When Hf-site Si in free-standing 1T-HfS₂ single layer is calculated with r2SCAN+rVV10 (remark: a lower bound, as the guest's own compounds aren't counted; not checked against measurements), the E^f(q = 0) at the Hf-rich limit, Si chemical potential set by bulk Si in the diamond structure is 4.32 eV and the E^f(q = 0) at the S-rich limit, Si chemical potential set by bulk Si in the diamond structure is -0.89 eV.
When the reaction Si-H + H2 → Si-H + H2 of one molecule with one Si-H bond in amorphous SiN:H containing 20 at.% hydrogen (modeled as Si₄₄N₆₂H₂₆) (at one 1.49 Å bond picked for a low transition state, with the attacked Si bonded to 1 H and 3 N, and the leaving H to 1 Si, with the molecule beside it, before it reacts) is calculated with r2SCAN+rVV10 (remark: the glass is a bond-switching model), the QTAIM charge of the attacked Si center is 3.00 e, the net Bader charge on the departing H is -0.69 e, the Bader charge of the molecule-derived attacking H is -0.05 e and the Bader charge on the transferred H atom is 0.03 e.
We ran harmonic transition-state theory on optB88-vdW//rev-vdW-DF2 on Al(CH₃)I* dissociation to AlI* + CH₃* on Al₃Ti(110)-Al (remark: the same calculation in rev-vdW-DF2 missed its lab check on barriers) and found that its lg(k_fwd/s⁻¹) at 200 °C is 7.5, its lg(k_fwd/s⁻¹) at 300 °C is 8.4, its lg(k_fwd/s⁻¹) at 400 °C is 8.9 and its lg(k_rev/s⁻¹) at 300 °C, site-normalised, unit coverages is 12.1.
When HF on N-precovered Ir(211) (3.7 N/nm²) (simulation cell of 1.09 nm² in the surface plane) is calculated with r2SCAN+rVV10//rev-vdW-DF2 (remark: the same calculation in rev-vdW-DF2 missed its lab check on clean surfaces), the adsorption energy E_ads (negative = bound) is -0.41 eV and the shift in adsorption energy vs. the clean surface (positive if weaker) is -0.02 eV.
When an isolated neutral Al–V atom pair (sign convention: + for a positive V end, state: lowest found) is calculated with scalar-relativistic r2SCAN, the dipole moment at a separation of 0.45 Å is 4.98 D, the dipole moment at a separation of 0.5 Å is 4.76 D, the dipole moment at a separation of 0.6 Å is 3.84 D, the dipole moment at a separation of 0.7 Å is 2.22 D, the dipole moment at a separation of 0.8 Å is 2.00 D and the dipole moment at a separation of 0.9 Å is 1.85 D.
When dissociative electron attachment to gas-phase AsO₂Br yielding Br⁻ and AsO₂ is calculated with B2GP-PLYP-D3(BJ)//ωB97X-D3(BJ) (remark: not checked against measurements), the thermodynamic threshold (T = 0 K) is -1.16 eV.
When MoCl₅ adsorption complex on hydroxylated wz-ZnO(101̄0) (3.0 terminal OH/nm², 3.0 bridging OH/nm², 3.0 H₂O/nm²) (coverage 0.75 per nm², reacted: split into MoOCl4 (with O from the surface, unbound) and Cl (on Zn), 1 Mo-Cl bond opened) is calculated with r2SCAN+rVV10 (remark: not checked against measurements; other products may be lower), the reactive adsorption energy relative to the gas-phase molecule (negative = exothermic) is -3.31 eV.
We ran rev-vdW-DF2 on r2SCAN+rVV10 geometries on one Ni atom on free-standing monolayer 1H-MoS2 with one S vacancy in the upper face, at 2% biaxial tension (remark: not checked against measurements) and found that its Eb(top→bottom) through the sheet, referenced to the landing site is 3.20 eV and its energy barrier for penetration through the sheet from below, measured from the landing site is 2.18 eV.
We ran r2SCAN-D4/SMD//B3LYP-D4 on HF-mediated Si–N bond breaking with H₃O⁺ participation in the Si(NH₂)₂F-NHSiH₃ cluster model of SiN_x in aqueous media (microsolvated by 3 additional H2O, c(preassociated etchant) = 1 mol/L, associative path) (remark: this method missed its lab check; probably overstates the barrier, as another protonated group would leave first; ωB97M-V's Si-N barriers are far below those from measured etch rates) and found that its overall free-energy barrier ΔG‡ (25 °C, largest climb from the reactants or any earlier minimum) is 26.8 kJ mol⁻¹ and its decadic logarithm of the Eyring–Polanyi rate per bond in s⁻¹ at 25 °C with the pre-formed etchant complex at 1 mol dm⁻³ is 8.1.
When gaseous Se(SiMe3)Cl (name: chloro(trimethylsilyl)selenium) is calculated with ωB97X-D3(BJ), the Hirshfeld charge on Se is -0.03 e, the Hirshfeld charge on the trimethylsilyl ligand is 0.14 e and the Hirshfeld charge on Cl is -0.10 e.
When the complex formed by a boron-on-carbon substitution and an oxygen-on-carbon substitution in 4H-SiC (4H polytype, charge 0, spin 1/2, on the hexagonal site of C and the quasi-cubic site of C, about Cs symmetry, nucleus: Si with 4 C at 1.88 to 1.89 Å, 2.91 Å from the atom with the most spin) is calculated with HSE06 (remark: the isotropic part lacks core polarization), the eigenvalue of A(²⁹Si) closest to zero is -19.8 MHz, the ²⁹Si A-tensor principal component of second-largest magnitude is -21.0 MHz and the ²⁹Si principal hyperfine coupling constant of largest magnitude is -27.0 MHz.
When the removal of one surface atom as HfF4(g) on amorphous HfO₂ with F (rearranged, 2.5 O replaced per nm², 2 F added per O removed) (lateral cell area of 1.20 nm²) is calculated with HSE06//r2SCAN+rVV10 (remark: not checked against measurements; a rebuilt layer, which a real surface needn't reach; an upper bound; one patch of a glass that a learned potential made; the slab may be too thin), the energy of removal at the most favourable site found, using surface ligands where any are needed is 2.75 eV.
When a Zn atom (bonded to 5 O; 3.63 Å from the defect) at interstitial H (charge +1; as a hydroxyl; nearest metals Zn at 2.4 Å, Zn at 2.5 Å, Zn at 2.7 Å, Ga at 2.9 Å and In at 2.9 Å) in a-InGaZnO (In:Ga:Zn = 1:3:6) is calculated with LAK on r2SCAN geometries (remark: such values missed their lab check; a learned potential made the glass), the electric quadrupole interaction constant C_Q(⁶⁷Zn) is -15.8 MHz.
We ran RPBE//rev-vdW-DF2 on the elementary step Al(C₂H₅)₃Br* → Al(C₂H₅)₂Br* + C₂H₅* on Al-terminated γ-phase TiAl(110) (remark: only an estimate, as no saddle converged; further bonds break past the saddle) and found that its reaction barrier measured from the adsorbed reactant is 0.41 eV.
When the gas-phase dissociative electron attachment e⁻ + MgEt(NH2) → Mg(NH2) + C2H5⁻ is calculated with B2GP-PLYP-D3(BJ)//ωB97X-D3(BJ) (remark: not checked against measurements), the thermodynamic threshold (T = 0 K) is 2.69 eV.
We ran LDA on Al₀.₆₇Sc₀.₃₃N:B (4.17 cat%), layered hexagonal structure with the layers fixed flat (no applied stress, one SQS realization with cell contents Al₃₀Sc₁₆B₂N₄₈) (remark: not checked against measurements) and found that its energy above the wurtzite phase is 73.7 meV per formula unit.
When the reaction RuCpEt(CO)2 → Ru(C5H5)Et(CO)* + CO* (RuCpEt(CO)2 = dicarbonyl(cyclopentadienyl)(ethyl)ruthenium) at a full inhibitor layer of (dimethylamino)trimethylsilane (bound by SiMe3(NMe2) → SiC5H14N* + ½ H2; 1.9 per nm²), less one molecule per cell, on bare Ru(0001) slab (1.57 nm² supercell, gas pressure 10 Pa) is calculated with transition-state theory on r2SCAN+rVV10 (remark: not checked against measurements; the product can fall back, so it assumes a further step that takes 1 s; with estimated vibrations), the log10 of net reaction events per site per second at 150 °C, disregarding competing reactions is 2.3, the log10 of net reaction events per site per second at 250 °C, disregarding competing reactions is 2.1 and the log10 of net reaction events per site per second at 350 °C, disregarding competing reactions is 1.9.
We ran LDA on antipolar Pbca-ZrO₂ with 6.25% of the host cations replaced by indium and 1.56% of the oxygen sites left vacant to compensate (no applied stress, one SQS realization with cell contents Zr₃₀In₂O₆₃) (remark: not checked against measurements) and found that its pseudocubic short-axis length is 4.994 angstrom, its middle pseudocubic lattice parameter is 5.051 angstrom and its max(apc, bpc, cpc) is 5.211 angstrom.
When the reaction NH3* + Cl* → NH2* + HCl* on Ni/Si-terminated NiSi(010) (axes b < a < c) is calculated with harmonic transition-state theory on optB88-vdW//rev-vdW-DF2 (remark: the same calculation in rev-vdW-DF2 missed its lab check on barriers), the lg(k_rev/s⁻¹) at 300 °C, site-normalised, unit coverages is 12.8.
When the gas-phase dissociative ionization e⁻ + MnMe(CO)2 → MnMe(CO)⁺ + CO + 2 e⁻ is calculated with PBE0-D3(BJ)//ωB97X-D3(BJ) (remark: not checked against measurements), the thermodynamic threshold (T = 0 K) is 7.28 eV.
We ran PBEsol + a Boltzmann size-effect model on hexagonal LuCd₂ in P6/mmm ((101̄0) surface orientation, in-plane transport direction orthogonal to [0001], no grain boundaries, purely diffuse surface scattering) (remark: not checked against measurements; its bulk resistivity comes from a calculation that missed its lab check; the phonons aren't converged; the lattice has imaginary phonons at 295 K in one or more functionals) and found that its electrical resistivity as a 5 nm thin film at 295 K is 27.5 μΩ·cm, its electrical resistivity as a 10 nm thin film at 295 K is 23.2 μΩ·cm and its electrical resistivity as a 20 nm thin film at 295 K is 20.6 μΩ·cm.
When the reaction OH* + nPrCOOH → C4H7O2* + H2O (nPrCOOH = butanoic acid) on amorphous SiO₂ with 4.1 OH/nm² (1.45 nm² supercell, gas pressure 10 Pa) is calculated with transition-state theory on rev-vdW-DF2//r2SCAN+rVV10 (remark: this method missed its lab check on sticking probabilities; one patch of a glass that a learned potential made; the slab has a lower form), the Arrhenius activation energy at 250 °C, relative to the adsorbed state is 0.99 eV, the log10 of the forward rate constant from the adsorbed state (s⁻¹) at 250 °C is 3.1, the common logarithm of the rate coefficient for the reverse process (per second) at 250 °C is 7.8 and the log10 of the reaction probability per surface collision at 250 °C is -4.4.
We ran optB88-vdW//rev-vdW-DF2 on the reaction 1/2 [Cu(iPr-amd)]2(g) + 25/6 [AlH(CH3)2]2(g) → CuAl2(s) + 1/3 Al(iPr-amd)(CH3)2(g) + 2/3 AlH2(iPr-amd)(g) + 16/3 Al(CH3)3(g) + 7/2 H2(g) (iPr-amd: N,N'-diisopropylacetamidinate) (remark: this method missed its lab check, putting depositions too far uphill) and found that its electronic reaction energy ΔEr is 1.19 eV, its free energy change of the reaction at 200 °C, 1 bar of each gas is -2.79 eV, its free energy change of the reaction at 300 °C, 1 bar of each gas is -3.55 eV and its free energy change of the reaction at 400 °C, 1 bar of each gas is -4.31 eV.
When Rh single atom on a free-standing 1H-MoS₂ monolayer with a single O-for-S substitution in the top S layer is calculated with r2SCAN+rVV10 (remark: not checked against measurements), the Eb(top→bottom) through the sheet, referenced to the landing site is 3.50 eV and the energy barrier for penetration through the sheet from below, measured from the landing site is 3.81 eV.